Calculated properties

MACE-MPA-0 (machine-learned potential) gives rhombohedral Nb$_{2}$V$_{3}$Mo$_{2}$ in R$\bar{3}$m, no. 166 a bulk modulus of 222 GPa.

r2SCAN meta-GGA gives cubic Hf$_{4}$GaS$_{8}$ in F$\bar{4}$3m, no. 216 a bulk modulus of 49 GPa.

DFT (PBEsol) predicts that tetragonal Mg$_{3}$NbAu$_{4}$ in P4/mmm, no. 123 has a bulk modulus of 113 GPa.

PET-OMat-S (machine-learned potential) predicts that trigonal Ru$_{5}$Ir$_{2}$Si$_{2}$Ge$_{2}$ in P3m1, no. 156 has a bulk modulus of 201 GPa.

SOGGA predicts that cubic Ni$_{3}$AuC in Pm$\bar{3}$m, no. 221 (fixed Ni$_{3}$AuO cell) has a bulk modulus of 222 GPa.

rev-vdW-DF2 predicts that rhombohedral H$_{4}$GeNBr$_{3}$ in R3, no. 146 (remark: doubtful: it relaxed to a cell whose proportions differ from the given one's by over 8%) has a bulk modulus of 11 GPa.

PET-MAD-S 1.6 (machine-learned potential) gives RaMgAsH in P3m1 a bulk modulus of 40 GPa.

PET-MAD-S 1.6 (machine-learned potential) predicts that CaAg2S2 in P-3m1 has a bulk modulus of 61 GPa.

PET-MAD-S 1.6 (machine-learned potential) gives YScAu2Sn2 in P3m1 a bulk modulus of 82 GPa.

DFT (PBEsol) predicts that tetragonal BeRuSi in I4mm, no. 107 has a bulk modulus of 229 GPa.

PET-OMat-S (machine-learned potential) predicts that orthorhombic CoPt$_{5}$ in Amm2, no. 38 has a bulk modulus of 225 GPa.

PET-OMat-S (machine-learned potential) gives tetragonal TaRh$_{6}$Ga in P4/mmm, no. 123 a bulk modulus of 220 GPa.

DFT (PBEsol) predicts that monoclinic B$_{4}$NP$_{2}$As in Pm, no. 6 has a bulk modulus of 184 GPa.

DFT (PBEsol) gives monoclinic Al$_{2}$TaC$_{2}$ in C2/m, no. 12 (C2/m ordering) a bulk modulus of 188 GPa.

PET-OMat-S (machine-learned potential) gives Pd2CuAuZn in Cmcm a bulk modulus of 142 GPa.

HSE06 hybrid DFT predicts that rhombohedral MgLa$_{4}$Ag$_{2}$Zn in R$\bar{3}$m, no. 166 has a bulk modulus of 44 GPa.

SevenNet-0 (machine-learned potential) gives MgZn5SiO8 in Immm a bulk modulus of 143 GPa.

r2SCAN meta-GGA predicts that monoclinic BaO$_{6}$Br$_{2}$ in C2/c, no. 15 has a bulk modulus of 22 GPa.

EAM (force field) predicts that Zr5Ta in P-62m has a bulk modulus of 103 GPa.

SevenNet-l3i5 (machine-learned potential) gives Mo6C5 in C2/m a bulk modulus of 250 GPa.

PET-OMAD-S (machine-learned potential) predicts that rhombohedral InGa$_{3}$P$_{2}$As$_{2}$ in R3m, no. 160 (under 8 GPa pressure) has a bulk modulus of 102 GPa.

DFT (PBEsol) predicts that Ag2AlGaSSe3 in P1 has a bulk modulus of 49 GPa.

r²SCAN+D3(BJ) gives C4Br4S3 in P-1 a bulk modulus of 11 GPa.

DFT (PBEsol) predicts that hexagonal FeSn$_{8}$ in P$\bar{6}$2m, no. 189 has a bulk modulus of 57 GPa.